Computed values

Calculations on C3Si5 (space group Pmm2, #25) with GGA-PBEsol yield an E_form of 0.50 eV atom⁻¹.